Simulation summary

| Crystal | Space group | System | Functional | Result |
|---|---|---|---|---|
| Hf3Ru3BiAs2 | P3, trigonal | under biaxial strain of +4.5% in the (0001) plane, other dimensions fixed | DFT (PBEsol) | electronic density of states near the Fermi level (within about 0.2 eV) 0.586 states/eV per atom; energy difference ΔE with respect to the unstrained lattice 72.26 meV atom⁻¹; direction-averaged in-plane stress σ_ip (positive for tension) 13.10 GPa |
| Fe3Mn6GeSi2 | P-3m1, trigonal | -2.25% (0001) biaxial strain | LAK | electronic density of states near the Fermi level (within about 0.4 eV) 0.517 states/eV per atom; spin polarization P close to the Fermi level -4.31 %; maximum spin magnetic moment on a single atom 2.764 μB |
| LuIn2Si | P4/mmm | - | LDA (VWN) | avg. Fermi velocity v_F 7.397 10⁵ m/s |
| Rb3K3MnO4 | P63mc | - | PBE+U | cell parameter a 8.841 angstrom; c-axis length 6.988 angstrom |